Computed values

Task: estimate the r2SCAN result for CaBe3O4 [C222_1, No. 20].
Answer: calculated density 2.96 g/cm³, formation energy ΔEcp relative to the most competing phases 86 meV per atom and cohesive energy 6.06 eV atom⁻¹

Q: What does r2SCAN+D4 give for Y2Br3 [C2/m, No. 12]?
A: The calculated density is 4.61 g/cm³ and the formation energy ΔEcp relative to the most competing phases is -14 meV per atom.

Q: What does r2SCAN give for LiCuO2 [P63mc]?
A: The calculated density is 4.93 g/cm³ and the cohesive energy is 4.02 eV atom⁻¹.

Task: estimate the r2SCAN+rVV10 result for BiAlBr6 [P-1, No. 2].
Answer: calculated density 4.57 g/cm³, formation energy ΔEcp relative to the most competing phases 1 meV per atom and cohesive energy 2.93 eV atom⁻¹

Task: estimate the r2SCAN result for PbCu3O4 [Imma, No. 74].
Answer: calculated density 7.84 g/cm³, formation energy ΔEcp relative to the most competing phases 32 meV per atom and cohesive energy 4.07 eV atom⁻¹

Task: estimate the PBE result for Os6ZnB3 [P-6m2, No. 187].
Answer: calculated density 17.13 g/cm³, cohesive energy 7.13 eV atom⁻¹ and total density of states (TDOS) at EF 0.33 per eV per atom

Task: estimate the PBE result for NaB3S [P4/mbm].
Answer: calculated density 2.15 g/cm³ and cohesive energy 4.93 eV atom⁻¹

Task: estimate the r2SCAN result for Cr2MnN [C222_1, No. 20].
Answer: calculated density 6.14 g/cm³, formation energy ΔEcp relative to the most competing phases 137 meV per atom, cohesive energy 4.04 eV atom⁻¹ and total density of states (TDOS) at EF 0.65 per eV per atom

Task: estimate the r2SCAN result for MgNiZnSn [F-43m].
Answer: calculated density 6.89 g/cm³, cohesive energy 2.76 eV atom⁻¹ and total density of states (TDOS) at EF 0.318 per eV per atom

Task: estimate the r2SCAN+rVV10 result for Ba2SnBr6 [P-3m1, No. 164].
Answer: calculated density 4.16 g/cm³, formation energy ΔEcp relative to the most competing phases 147 meV per atom and cohesive energy 3.70 eV atom⁻¹

Q: What does r2SCAN give for TiRe2Co3P3 [Amm2]?
A: The calculated density is 10.81 g/cm³, the formation energy ΔEcp relative to the most competing phases is 50 meV per atom, the cohesive energy is 5.48 eV atom⁻¹ and the total density of states (TDOS) at EF is 0.26 per eV per atom.

Task: estimate the r2SCAN result for LiAgO2 [P4_2/mmc, No. 131].
Answer: calculated density 5.28 g/cm³, formation energy ΔEcp relative to the most competing phases -8 meV per atom and cohesive energy 3.43 eV atom⁻¹